crystal, case, method, remark, result
the 180° domain wall on (31-40) in wurtzite BeO, "an IDB* with a kink every 3½ cells, whose step moves those kinks", r2SCAN, not checked against measurements, "domain wall formation energy (DWE) 237.2 mJ/m²; Ea for one-step motion of the whole domain wall, per unit area 142.1 mJ/m²; change in polarization across the domain wall 247.8 μC cm⁻²"
180° (010) wall between ferroelectric domains of Pca21 orthorhombic ZrO₂, with the tetragonal pattern kept and the polar layers shifted by half a cell, LDA on r2SCAN+rVV10 geometries, not checked against measurements, "domain wall formation energy (DWE) 285.3 mJ/m²; areal energy barrier for the whole domain wall to move by one step, oxygen not leaving its cation tetrahedron 43.3 mJ/m²"